{"compound": "monoclinic ordered GeS0.5Se0.5", "space_group": "P21/m, #11", "method": "rev-vdW-DF2", "formation energy [eV per atom]": -0.32}
{"compound": "monoclinic Y2Lu2O3S3", "space_group": "Pm, #6", "method": "r2SCAN", "theoretical Eg [eV]": 2.56}
{"compound": "Rh3Si2", "system": "(0001) film, thickness ≈ 10 Å, Co substituted for the outermost Rh", "method": "PBEsol", "mean NN distance [Å]": 2.354, "vertical distance between the top and bottom atoms [Å]": 7.665, "dNN between a substituted site and the rest of the film [Å]": 2.300}
{"compound": "tetragonal Ga2AlP3", "space_group": "I-4m2, #119", "system": "(100)-oriented surface, thickness t = 7.7 Å", "method": "PBE+D3", "ionization potential (IP) [eV]": 5.40}
{"compound": "hR6-CaSi2", "system": "La substitutional on Ca, 1 out of 8", "method": "r2SCAN", "density of states within about 0.4 eV of the Fermi energy [states/eV per atom]": 0.208}
{"compound": "CoP3 skutterudite", "method": "PBEsol", "remark": "doubtful", "density of states within about 0.4 eV of the Fermi energy [states/eV per atom]": 0.046}
{"compound": "Hf2ZrTiO8", "space_group": "I-4", "method": "PBEsol", "crystal density [g/cc]": 8.039, "mean NN distance [Å]": 1.972, "a-axis lattice constant [Å]": 4.999, "unit-cell edge length c [Å]": 10.32, "mean nearest-neighbour (NN) distance of zirconium for a coordination number of 4 [Å]": 2.051, "mean nearest-neighbour (NN) distance of hafnium for a coordination number of 4 [Å]": 2.103}
{"compound": "orthorhombic ZrO2", "space_group": "Pnma, #62", "experiment": "ZrO2 (phase not stated): band gap 5.8 eV (indirect)", "method": "LDA", "theoretical largest energy gap near the Fermi level [eV]": 4.130, "theoretical energy gap between occupied and unoccupied states [eV]": 4.130}
{"compound": "trigonal AuNiPdSn", "space_group": "P3m1, #156", "system": "(11-20)-oriented surface, thickness t = 6.0 Å", "method": "WC", "remark": "doubtful: it includes the strain energy of another functional's geometry", "surface energy σ [J/m2]": 1.14}
{"compound": "rhombohedral ordered Mg0.5Zn0.5Te", "space_group": "R3m, #160", "system": "(11-20)-oriented surface, thickness t = 4.4 Å", "method": "PBEsol", "conduction band minimum below the vacuum level [eV]": 3.06}
{"compound": "Mg2TiSiO6", "space_group": "Cm", "system": "neutral Mg vacancy (6-fold site), 30-atom cell", "method": "PBEsol", "total spin moment per cell [Bohr magnetons]": 0.000, "largest atomic spin magnetic moment [Bohr magnetons]": 0.000}
{"compound": "γ-Si3N4", "system": "neutral vacancy on the Si sublattice (4-fold site), supercell size: 28 atoms, chemical potential limit: Si-rich", "method": "PET-OMat-S (machine-learned potential)", "remark": "doubtful: the cell, or its vacuum, may be too small for this result", "ΔEf [eV]": 9.28}
{"compound": "monoclinic ordered Zr0.75Ti0.25Si", "space_group": "Pm, #6", "system": "In substitutional on Si (site 2 of 4), 1 out of 16", "method": "rSCAN", "remark": "doubtful: it includes the strain energy of another functional's geometry", "substitution energy E_sub [eV]": 1.85}
{"compound": "triclinic GeSi2", "space_group": "P-1, #2", "system": "Al substitutional on Ge (next to 1 Ge and 3 Si), 1 out of 8", "method": "rVV10", "theoretical largest energy gap near the Fermi level [eV]": 0.311, "theoretical energy gap between occupied and unoccupied states [eV]": 0.000}
{"compound": "wurtzite InN", "space_group": "P63mc, #186", "experiment": "band gap 0.7 eV (wurtzite, 298 K, approximate)", "method": "PBE0", "theoretical largest energy gap near the Fermi level [eV]": 1.465, "theoretical energy gap between occupied and unoccupied states [eV]": 1.465}
{"compound": "tetragonal LiSc", "space_group": "P4/nmm, #129", "system": "(100)-oriented surface, thickness t = 4.8 Å", "method": "r2SCAN", "work function [eV]": 2.92}
{"compound": "cubic Rb2OsBr6", "space_group": "Fm-3m, #225", "system": "(111)-oriented surface, thickness t = 17.9 Å", "method": "WC", "work function [eV]": 4.82}
{"compound": "cubic CdO", "space_group": "F-43m, #216", "system": "(110)-oriented surface, thickness t = 5.4 Å", "experiment": "bulk CdO (Fm-3m): smallest direct gap 2.2 eV", "method": "PBE+SOC", "theoretical Eg (direct) [eV]": 0.881}
{"compound": "cubic Cu4OSe", "space_group": "P-43m, #215", "method": "r²SCAN+rVV10", "formation energy [eV per atom]": -0.18}
{"compound": "orthorhombic TiMo2", "space_group": "Fmmm, #69", "system": "(001)-oriented surface, thickness t = 19.7 Å", "method": "LDA", "density of states within about 0.2 eV of the Fermi energy [states/eV per atom]": 1.029}
{"compound": "Ti2GeSiO8", "space_group": "C2", "method": "rigid-ion Morse (force field)", "remark": "doubtful", "bulk elastic modulus [GPa]": 106}
{"compound": "hexagonal WS2", "space_group": "P63/mmc, #194", "system": "sheet, layer count 1", "experiment": "bulk WS2 (P63/mmc): smallest direct gap 1.98 eV (300 K, A exciton transition energy, exciton binding not added)", "method": "HSE06", "theoretical Eg (direct) [eV]": 2.448}
{"compound": "tetragonal CeIr2P2", "space_group": "P4/nmm, #129", "system": "(100)-oriented surface, thickness t = 4.1 Å", "method": "PBE", "density of states within about 0.2 eV of the Fermi energy [states/eV per atom]": 1.296}
{"compound": "orthorhombic TiTa2NbAl12", "space_group": "Pmmm, #47", "method": "r2SCAN", "a-axis lattice constant [Å]": 3.825, "b [Å]": 7.660, "unit-cell edge length c [Å]": 8.546}